We ran a mean-field microkinetic model on r²SCAN+rVV10//rev-vdW-DF2 (worse than guessing on published processes) on the (EtCp)Ir(CO)2/HCHO thermal ALD process for Ir on Ir(111) (doses: 10 Pa for 2 s then 100 Pa for 10 s, with 5 s purges) (remark: this model missed its lab check; the precursor already loosens a ligand as it lands; the model has no sink for the precursor's carbon, so any that stays limits growth; no growth of Ir, with solid C favoured; that may be false, as this functional puts deposition too far uphill; may be a numerical spike; a gap in growth may be false, as a full layer can jam in the model) and found that its net Ir growth per cycle (400 °C) is 0.00 atoms/nm².

When AB-type thermal ALD of IrSi (A = Ir(acac)3, B = SiH3CH3) on Si-terminated IrSi(011) (cell axes b < a < c) (doses: 10 Pa for 2 s then 100 Pa for 10 s, with 5 s purges, acac: acetylacetonate) is calculated with a mean-field microkinetic model on rev-vdW-DF2 (worse than guessing on published processes) (remark: this model missed its lab check; growth from the precursor alone may be false; the model has no sink for the precursor's carbon, so any that stays limits growth; no growth of IrSi, with solid C favoured; that may be false, as this functional puts deposition too far uphill; not yet steady), the net Ir growth per cycle (200 °C) is 0.00 atoms/nm² and the net Si growth per cycle (200 °C) is 0.00 atoms/nm².